Computed values

When the elementary step NH$_{3}$* + F* ⟶ NH$_{2}$* + HF* on F-precovered Mo(321) at 10.8 F per nm² (slab area 1.11 × 10⁻¹⁴ cm² per cell) is calculated with rev-vdW-DF2, the N–H distance in the transition state, breaking bond is 1.67 Å, the H–F distance in the transition state, forming bond is 0.99 Å, the ν$_{imag}$ of the transition state (magnitude, slab frozen) is 83 cm^-1, the net atomic Bader charges summed over the adsorbate in the transition state is -0.48 e and the zero-point energy correction to the forward activation energy is -0.09 eV.
We ran DD-PBE0 on HSE06 geometries on interstitial Mo (Mo$_{\mathrm{i}}$) in α-Al$_{2}$O$_{3}$ (No. 167) (charge +1, spin 1/2, about Ci symmetry, nucleus: Al with 6 O at 1.80 to 2.17 Å and 1 Mo at 2.26 Å, 2.26 Å from the atom with the most spin, mean of 2 alike) (remark: the isotropic part lacks core polarization) and found that its ²⁷Al isotropic hyperfine coupling constant is -24.2 MHz and its b(²⁷Al) = (A$_{∥}$ − A$_{iso}$)/2 is 0.71 MHz.
When Na replacing Ga (NaGa) in GaAs (total spin moment of 1 μB in the -1 charge state and 0 μB in the -2 charge state) is calculated with r2SCAN meta-GGA (remark: other motions may carry the capture; from an extrapolated curve; such barriers missed their lab check, and real ones can be far lower), the Marcus activation energy for electron capture by the defect in charge state -1 is 0.29 eV.
When an N atom (bonded to H, C and Si, and to Ga of the surface) of intact adsorbed SiH2(NHtBu)2 on amorphous InGaZnO4 with 6.9 OH per nm² (coverage 0.43 per nm²) is calculated with HSE06 ΔSCF on r2SCAN+rVV10 geometries (remark: its lab check passed, but had no case like this; one small patch, and a learned potential made the glass; the surface is metastable, as it has a lower form; a bond of the surface opens), the N 1s core-level binding energy (CLBE, from the surface's pre-adsorption vacuum level, aligned to one measured peak) is 403.72 eV.
We ran PBE0-D3(BJ) on r2SCAN+rVV10 geometries on the reaction Si-O + HBr → Si-Br + H-O of one molecule with one Si-O bond in amorphous SiOₓ with x = 1.75 (modelled as Si40O70) (at one 1.63 Å bond picked for a low transition state, with the attacked Si bonded to 3 O and 1 Si, and the leaving O to 2 Si at an angle of 129° to the bond) (remark: the same calculation in r2SCAN+rVV10 missed its lab check on reaction energies; the glass is a bond-switching model) and found that its E(product) − E(empty glass) − E(free molecule) is 0.03 eV.
When Bi replacing In (BiIn) in InP (total spin moment of 0 μB in the +2 charge state and 1 μB in the +1 charge state) is calculated with r2SCAN + one-dimensional multiphonon theory with HSE06 coupling (remark: other routes probably dominate; such values missed their lab check badly, and real capture can be far faster), the hole trapping cross-section at 300 K, direct multiphonon mechanism, trap charge +1 before capture is 4.2e-20 cm².
We ran PBEsol + dilute-defect thermodynamics on interstitial Mo (Mo$_{\mathrm{i}}$) in tetragonal MoSi$_{2}$ (No. 139) (interstitial void site, not a split interstitial, lowest-energy configuration found) (remark: not checked against measurements; may not be converged with the cell's size) and found that its effective defect formation energy E$_{f}$,eff from the local Arrhenius slope of concentration at 300 °C, stoichiometric compound is 9.77 eV, its Arrhenius formation energy at 300 °C in Mo-rich material (0.2 at.% excess Mo) is 6.44 eV and its Arrhenius formation energy at 300 °C in Si-rich material (0.2 at.% excess Si) is 12.15 eV.
When atomic I adsorbed on Si-terminated PtSi(011) (axes b < a < c) precovered with 15.8 Si per nm² (1.58 nm² cell) is calculated with optB88-vdW//rev-vdW-DF2 (remark: the same calculation in rev-vdW-DF2 missed its lab check on clean surfaces; the surface itself rearranges; the layer rearranges into a lower form than its reference; the search may have missed a lower arrangement of the layer), the E$_{ads}$ (negative if bound) is -2.86 eV and the change in adsorption energy relative to the clean surface (positive = weaker binding) is -0.14 eV.